DFT results

With r2SCAN+rVV10, we obtain for trigonal CaMg2N2(0001) on cuprite Cu2O(111) a work of separation of 1.60 J/m², a shortest distance across of 1.90 Å and an interface dipole of -1.74 eV.
With r2SCAN+rVV10, we obtain for GdFeO3-type SrRuO3(010) on face-centered cubic Pd(100) a work of separation of 2.42 J/m², a shortest distance across of 2.00 Å and a contact potential of -0.414 eV.